- InAgI$_4$ in P2/m, atomically thin sheet, 2 monolayers: DFT-PBE E$_{vac}$ − E$_{VBM}$ 5.53 eV
- GeBi$_2$Te$_4$ in R$\bar{3}$m, atomically thin sheet, 2 monolayers: DFT (LDA) E$_{vac}$ − E$_{VBM}$ 5.15 eV
- Ga$_2$TeSe in R3m, atomically thin sheet, layer count 1: HSE06@PBE (remark: doubtful) E$_{vac}$ − E$_{VBM}$ 5.43 eV
- GaCl$_2$ in Pnna, (001) slab, 9.5 Å thick: DFT-PBEsol E$_{vac}$ − E$_{VBM}$ 6.95 eV
- CsCl-type CsI, (110) slab, 12.7 Å thick: RPBE+D3(BJ) E$_{vac}$ − E$_{VBM}$ 4.88 eV; vs experimental value: CsI (Pm-3m): ionisation energy 6.4 eV (photoemission threshold)
- BaCl$_2$, film, in (001) orientation,, roughly 9 angstroms thick: DFT-PBEsol E$_{vac}$ − E$_{VBM}$ 6.85 eV
- W2S3Se in Pm, sheet, 2 layers: HSE06@PBE (remark: doubtful) E$_{vac}$ − E$_{VBM}$ 5.39 eV
- Zn$_4$MgO$_5$ in I$\bar{4}$, (100) slab, 7.2 Å thick: DFT-PBE E$_{vac}$ − E$_{VBM}$ 5.76 eV
- tetragonal HfO$_2$, (100) slab, 8.9 Å thick: DFT-PBEsol E$_{vac}$ − E$_{VBM}$ 5.14 eV
- Sn$_4$SSe$_2$Te in Pm, atomically thin sheet, layer count 1: HSE06@PBE (remark: doubtful) E$_{vac}$ − E$_{VBM}$ 4.63 eV
- WMo$_2$S$_3$Te$_3$, atomically thin sheet: DFT-PBE (remark: doubtful) E$_{vac}$ − E$_{VBM}$ 5.78 eV
- Sn$_2$GeSTe$_2$ in P3m1, (11$\bar{2}$0) slab, 8.4 Å thick: DFT (r2SCAN) E$_{vac}$ − E$_{VBM}$ 4.73 eV
- alpha-MoHg$_2$O$_4$ in C2/c, atomically thin sheet, layer count 1: rev-vdW-DF2 E$_{vac}$ − E$_{VBM}$ 7.25 eV
- Al$_2$InPAs$_2$ in Cm, (010) slab, 6.1 Å thick: HSE06@PBE E$_{vac}$ − E$_{VBM}$ 5.72 eV
- ZnPS$_3$ in C2/m, atomically thin sheet, layer count 1: PBEsol+D3 E$_{vac}$ − E$_{VBM}$ 5.97 eV
- Cd$_5$SSe$_4$ in Imm2, (100) slab, 8.7 Å thick: DFT (r2SCAN) E$_{vac}$ − E$_{VBM}$ 6.05 eV